Calculated properties

Crystal  Symmetry  Case  Theory  Remark  Result
YSc$_2$N$_3$  I4/mmm, tetragonal  -2.25% biaxial strain in the (110) plane  AM05  -  calculated energy band gap 0.00 eV
Nb$_2$W$_2$MoS$_{10}$  -  two-dimensional crystal  HSE06 hybrid DFT  -  calculated energy band gap 0.00 eV
ZnCdO$_2$  P4/mmm, tetragonal  -  DFT (PBEsol)  -  lattice constant a 3.205 Å; c-axis lattice parameter 4.518 Å; ρ$_{calc}$ 7.505 g/cm^3; mean nearest-neighbor separation 2.259 Å; minimum first-shell distance around O 2.259 Å; distance from O to its farthest first-shell neighbor 2.267 Å
tetragonal PbTiO3  P4mm  +3% uniaxial strain along [100]  PET-OMAD-S (machine-learned potential)  doubtful: the cells may differ in a second way, such as a distortion that only some of them made, so their differences needn't come from the stated change  wavenumber of the lowest-lying optical phonon at the Brillouin zone centre (negative if imaginary) 58.44 1/cm
TiSiN$_2$O  Cc, monoclinic  -  r2SCAN meta-GGA  -  volume 14.1 Å^3/atom
PbZnS$_2$  P$\bar{6}$m2, hexagonal  -  HSE06 hybrid DFT  -  calculated min. direct gap 0.998 eV
NiCO$_3$ (nickel(II) carbonate)  R$\bar{3}$c, rhombohedral  spins alternating (0001) planes  WC  -  calculated energy band gap 1.51 eV
CoNiSbI  P3m1, trigonal  -  DFT (PBEsol)  -  magnetic moment 0.56 Bohr magnetons per atom